At the TM level, a neutral Ti-on-Al antisite in Ti3Cu2Al (P4/mmm) (24-atom cell) shows a density of electronic states g(E) within roughly 0.4 eV on either side of the Fermi level of 1.143 states/eV per atom.
According to r²SCAN, monoclinic Li$_2$HgSnS$_3$Te (Cm) has a directionally averaged hole effective mass (harmonic mean) of 0.918 mₑ.